Calculated properties

[HSE06 ΔSCF on r2SCAN+rVV10 geometries] HfO₂ (amorphous, 6.7 surface OH per nm²), F atom (bonded to S; F-S 1.57 Å; one of 2 alike) of intact adsorbed SF4, coverage 0.84 per nm² (remark: its lab check passed, but had no case like this; one small patch, and a learned potential made the glass; less sure, as electrons probably drifted into a level that the hole pulls down): BE(F 1s) relative to E_vac of the surface prior to adsorption (single-line experimental calibration) = 693.12 eV